First-principles data

(101) surface of α-cristobalite SiO₂ with 4.9 Q³ silanols/nm², band of the O-H stretch of hydrogen-bonded OH bonded to Si (one mode per cell) at the reacting site before the step Ga-O-H* + HfCl4 → Ga-O-HfCl3* + HCl (earlier: GaMe3 binds at O-H and loses Me as CH4, then H2O replaces the grafted group's Me with OH, releasing CH4 (twice)), lateral cell size 1.6 nm²
functional: r2SCAN+rVV10
remark: not checked against measurements
infrared intensity (per cell, field normal to the surface): 160 km/mol